Within learned potential, on a structure that it relaxed and DFT didn't, a (20-1)-oriented osmium digermanide surface [C2/m, No. 12] is found to have a N adsorption energy from a machine-learned potential (geometry optimized with that potential, not DFT) of 0.68 eV, an O adsorption energy from a machine-learned potential (geometry optimized with that potential, not DFT) of 0.77 eV and a nitrogen adsorption energy minus oxygen adsorption energy from a machine-learning force field (MLFF), on an MLFF-optimised structure not optimised by DFT of -0.08 eV.